DFT results

compound; space group; case; functional; density of states within about 0.4 eV of the Fermi level [states/eV per atom]
cubic CuPt7; Fm-3m, #225; substitutional Cd impurity at the Cu site, sublattice concentration 1/4; r²SCAN+SOC; 1.035